Simulation summary

r2SCAN gives TiPt6Zn5 [C2/m] a second-order elastic constant C46 of 12.6 GPa.

r2SCAN gives ScPuO3 [Pnma] an enthalpy of formation of -3.64 eV atom⁻¹.

r2SCAN+rVV10 gives CsUTe2 [P6_3/mmc] an enthalpy of formation of -1.26 eV atom⁻¹.

r2SCAN gives Sc3RhPtGa3Ge [P-6] a R(450 nm) of 49 %, a R(550 nm) of 52 %, a R(633 nm) of 53 % and a R(650 nm) of 53 %.

r2SCAN+rVV10 gives BaAs2S4 [Cc] an electron mass 12° off the [101] direction of 0.60 m0, an electron mass 9° off the [10−1] direction of 1.1 m0 and a me*[010] of 1.5 m0.

r2SCAN gives RbAcPtO3 [C2/m] an electron DOS mass mde of 1.9 m0, an effective density of states for electrons at T = 300 K of 6.7e+19 per cm³, an energy distance from the lowest conduction band to the next of 0.11 eV, a hole effective mass mh* of 2.7 m0, a hole density-of-states effective mass of 6.7 m0 and an effective DOS Nv (T = 300 K) of 4.4e+20 per cm³.

r2SCAN gives Ba2InSn3 [Fmmm] a density of states at the Fermi level with spin-orbit coupling of 0.59 per eV per atom.

r2SCAN+U gives NaCu(SO4)F [C2/c] a net spin moment of 0.00 Bohr magnetons per atom.

r2SCAN shifted to the HSE06 gap gives dysprosium oxysulfide [P-3m1] a static refractive index n(0) of 2.16, an ε∞ of 4.67, a real part of the complex refractive index at 589 nm of 2.22, a long-wavelength refractive-index anisotropy of 0.002, a birefringence at 589 nm of 0.000 and a V-number of 30.

r2SCAN gives Ho2Ni12As7 [P-6] an enthalpy of formation of -0.56 eV atom⁻¹.

r2SCAN + spin-orbit coupling predicts that Zn4B6O12S [I-43m] has a VB spin splitting of 0.00 meV and a spin-splitting energy ΔE (CB) of 0.00 meV.

r2SCAN predicts that Sr3In2Sn2 [C2/m] has a perceptual lightness L* of 74, a CIE 1976 a* coordinate of -3, a color parameter b* of 2 and a chroma C* of 3.

r2SCAN predicts that Mg2CoRuSb2 [Ibam] has a density of states at the Fermi level of 0.52 per eV per atom.

r2SCAN+rVV10 predicts that Ca2BrCl3 [R-3m] has a mean Bader charge on calcium atoms of 1.59 e, a mean Bader charge on bromine atoms of -0.77 e and a mean Bader charge on chlorine atoms of -0.80 e.

r2SCAN predicts that sodium dineptunate [P2_1/c] has a hole effective mass along c of 14 m0.

r2SCAN predicts that La2Pt3Al4Sn [P-4m2] has a mean atomic volume of 20.4 Å3/atom.